First-principles data

Si(111), with one CH3 on each top Si atom, recoil ejection of Si(CH3) from the surface, 8.971 eV of recoil energy imparted along the outward normal to the entire Si(CH₃) moiety, attached via 3 Si–Si bonds with its Si lying 2.30 Å beneath the topmost atom, 1.15 nm² simulation cell, 0 K, single run by r²SCAN molecular dynamics → local moment μ(Si(CH₃)) (within atomic spheres, t = 8.43 fs) 0.00 μ_B, local moment μ(Si(CH₃)) (within atomic spheres, t = 17.26 fs) 0.00 μ_B, local moment μ(Si(CH₃)) (within atomic spheres, t = 29.26 fs) 0.00 μ_B, local moment μ(Si(CH₃)) (within atomic spheres, t = 44.26 fs) 0.38 μ_B, local moment μ(Si(CH₃)) (within atomic spheres, t = 65.26 fs) 0.20 μ_B, local moment μ(Si(CH₃)) (within atomic spheres, t = 90.76 fs) 0.27 μ_B